Simulation summary

| crystal | space group | system | theory | remark | result |
|---|---|---|---|---|---|
| tetragonal MoRu2Co | P4/mmm, no. 123 | neutral Co vacancy, 32-atom supercell | DFT-PBE | - | mean radial shift ⟨Δr⟩ of the defect's first neighbours (negative if inward) -0.008 Å; largest displacement of a host atom 0.029 Å |
| zinc-blende gallium phosphide | - | neutral P antisite on the Ga site, 32-atom supercell | DFT (LDA) | - | mean radial shift ⟨Δr⟩ of the defect's first neighbours (negative if inward) 0.052 Å; largest displacement of a host atom 0.052 Å |
| rock-salt TiN | Fm-3m | neutral Ti vacancy, 32-atom cell | DFT-PBE | - | mean radial shift ⟨Δr⟩ of the defect's first neighbours (negative if inward) 0.041 Å; largest displacement of a host atom 0.064 Å |
| monoclinic In2Ga4PSb5 | Pm, no. 6 | neutral Ga vacancy (site 4 of 4), 24-atom supercell | DFT-PBE | - | mean radial shift ⟨Δr⟩ of the defect's first neighbours (negative if inward) -0.226 Å; largest displacement of a host atom 0.615 Å |
| hexagonal tungsten disilicide | - | neutral Si vacancy, 27-atom supercell | DFT-PBEsol | - | mean radial shift ⟨Δr⟩ of the defect's first neighbours (negative if inward) -0.042 Å; largest displacement of a host atom 0.192 Å |
| pyrite iron disulfide | Pa-3, no. 205 | neutral Fe antisite on the S site, 24-atom supercell | DFT-r2SCAN | - | mean radial shift ⟨Δr⟩ of the defect's first neighbours (negative if inward) 0.021 Å; largest displacement of a host atom 0.032 Å |
| trigonal PdNi2 | P-3m1, no. 164 | neutral Ni vacancy, 27-atom supercell | DFT-PBEsol | - | mean radial shift ⟨Δr⟩ of the defect's first neighbours (negative if inward) -0.017 Å; largest displacement of a host atom 0.057 Å |
| monoclinic GaAl2 | C2/m, no. 12 | neutral Ga vacancy, 36-atom supercell | DFT-PBEsol | - | mean radial shift ⟨Δr⟩ of the defect's first neighbours (negative if inward) -0.072 Å; largest displacement of a host atom 0.103 Å |
| hexagonal hafnium carbide | P6_3mc, no. 186 | neutral Hf vacancy (site 1 of 2), 32-atom supercell | DFT-PBE | - | mean radial shift ⟨Δr⟩ of the defect's first neighbours (negative if inward) 0.158 Å; largest displacement of a host atom 0.236 Å |
| monoclinic ordered Sn0.125Si0.875C | Pm, no. 6 | neutral C vacancy (site 6 of 8), 32-atom supercell | DFT-PBE | - | mean radial shift ⟨Δr⟩ of the defect's first neighbours (negative if inward) 0.010 Å; largest displacement of a host atom 0.211 Å |
| InGaAl2N4 | Cm | neutral Ga vacancy (site 2 of 2), 32-atom cell | DFT-r2SCAN | - | mean radial shift ⟨Δr⟩ of the defect's first neighbours (negative if inward) 0.208 Å; largest displacement of a host atom 0.228 Å |
| rhombohedral ordered Sn0.2Si0.8C | R3m, no. 160 | neutral Si vacancy (site 2 of 4), 30-atom supercell | DFT-PBEsol | - | mean radial shift ⟨Δr⟩ of the defect's first neighbours (negative if inward) 0.251 Å; largest displacement of a host atom 0.300 Å |
| tetragonal Ga3P2As | P-4m2, no. 115 | neutral Ga vacancy (site 3 of 4), 24-atom supercell | DFT-PBEsol | - | mean radial shift ⟨Δr⟩ of the defect's first neighbours (negative if inward) -0.124 Å; largest displacement of a host atom 0.140 Å |
| orthorhombic CaYPS | Pmmm, no. 47 | neutral S vacancy, -1.6% biaxial strain in the (100) plane of the ordered structure, 32-atom supercell | DFT-PBEsol | - | mean radial shift ⟨Δr⟩ of the defect's first neighbours (negative if inward) 0.048 Å; largest displacement of a host atom 0.096 Å |
| mitrofanovite Pt3Te4 | - | neutral Pt vacancy (next to 3 Pt and 3 Te), 28-atom supercell | DFT-PBE | - | mean radial shift ⟨Δr⟩ of the defect's first neighbours (negative if inward) -0.165 Å; largest displacement of a host atom 0.252 Å |
| rhombohedral Hf4CN3 | R-3m, no. 166 | neutral Hf vacancy (next to 6 N), 32-atom supercell | DFT-r2SCAN | - | mean radial shift ⟨Δr⟩ of the defect's first neighbours (negative if inward) 0.105 Å; largest displacement of a host atom 0.113 Å |
| rhombohedral ScZnGaO4 | R3m, no. 160 | neutral O vacancy (next to 3 Sc and 1 Zn), 28-atom supercell | DFT (LDA) | - | mean radial shift ⟨Δr⟩ of the defect's first neighbours (negative if inward) -0.067 Å; largest displacement of a host atom 0.428 Å |
| tetragonal ScSi2NbO8 | I-4m2, no. 119 | neutral Nb antisite on the Si site (site 2 of 2), 36-atom supercell | DFT-PBEsol | - | mean radial shift ⟨Δr⟩ of the defect's first neighbours (negative if inward) 0.169 Å; largest displacement of a host atom 0.181 Å |
| trigonal MgCdZn2S4 | P3m1, no. 156 | neutral Zn vacancy (site 1 of 2), 32-atom supercell | DFT-PBE | - | mean radial shift ⟨Δr⟩ of the defect's first neighbours (negative if inward) 0.093 Å; largest displacement of a host atom 0.147 Å |
| marcasite-type FeP2 | Pnnm | neutral P-on-Fe antisite, 24-atom cell | DFT-r2SCAN | - | mean radial shift ⟨Δr⟩ of the defect's first neighbours (negative if inward) 0.101 Å; largest displacement of a host atom 0.134 Å |
| rhombohedral SnCdTe2 | R-3m, no. 166 | neutral Cd vacancy, 28-atom supercell | DFT-PBEsol | - | mean radial shift ⟨Δr⟩ of the defect's first neighbours (negative if inward) 0.024 Å; largest displacement of a host atom 0.100 Å |
| rhombohedral Hf2Zr2CN3 | R-3m, no. 166 | neutral Zr vacancy, 32-atom supercell | DFT-r2SCAN | - | mean radial shift ⟨Δr⟩ of the defect's first neighbours (negative if inward) 0.100 Å; largest displacement of a host atom 0.109 Å |
| orthorhombic GaAl5As6 | Pmm2, no. 25 | neutral As vacancy (site 1 of 4), 24-atom supercell | DFT-PBEsol | - | mean radial shift ⟨Δr⟩ of the defect's first neighbours (negative if inward) -0.273 Å; largest displacement of a host atom 0.411 Å |
| monoclinic ordered GeS0.5Te0.5 | Cm, no. 8 | neutral Ge antisite on the Te site, biaxially strained by -2% in the (100) plane ({0001} in hexagonal notation), cell of 36 atoms | DFT-PBEsol | - | mean radial shift ⟨Δr⟩ of the defect's first neighbours (negative if inward) -0.235 Å; largest displacement of a host atom 0.284 Å |
| monoclinic PdAuSn8 | C2, no. 5 | neutral Sn vacancy (site 1 of 2), 30-atom supercell | DFT-PBE | - | mean radial shift ⟨Δr⟩ of the defect's first neighbours (negative if inward) 0.102 Å; largest displacement of a host atom 0.203 Å |
| hexagonal TaWS4 | P-6m2, no. 187 | neutral W vacancy, 24-atom supercell | PBE+D3(BJ) | - | mean radial shift ⟨Δr⟩ of the defect's first neighbours (negative if inward) 0.037 Å; largest displacement of a host atom 0.084 Å |
| trigonal GaAlNP | P3m1, no. 156 | neutral Al antisite on the Ga site, 36-atom supercell | DFT-PBE | - | mean radial shift ⟨Δr⟩ of the defect's first neighbours (negative if inward) -0.066 Å; largest displacement of a host atom 0.074 Å |
| Na6AsPS8 | P-4 | neutral As-on-S antisite (next to 1 P), 32-atom cell | DFT-r2SCAN | - | mean radial shift ⟨Δr⟩ of the defect's first neighbours (negative if inward) 0.063 Å; largest displacement of a host atom 0.216 Å |
| rhombohedral MgPbSeTe | R3m, no. 160 | neutral Se vacancy, 28-atom supercell | DFT-r2SCAN | doubtful: the result may have an error that comes from the set-up or the analysis | mean radial shift ⟨Δr⟩ of the defect's first neighbours (negative if inward) 0.384 Å |
| trigonal YSc5N6 | P-3m1, no. 164 | neutral N vacancy (site 3 of 3), 36-atom supercell | DFT-r2SCAN | - | mean radial shift ⟨Δr⟩ of the defect's first neighbours (negative if inward) 0.106 Å; largest displacement of a host atom 0.106 Å |
| half-Heusler TiPtGe | - | neutral Ge vacancy, 24-atom supercell | DFT-PBE | - | mean radial shift ⟨Δr⟩ of the defect's first neighbours (negative if inward) 0.031 Å; largest displacement of a host atom 0.033 Å |
| tetragonal cadmium telluride | I-4m2, no. 119 | neutral Te vacancy, biaxially strained by +0.75% in the (001) plane, cell of 32 atoms | DFT-PBEsol | - | mean radial shift ⟨Δr⟩ of the defect's first neighbours (negative if inward) -0.108 Å; largest displacement of a host atom 0.893 Å |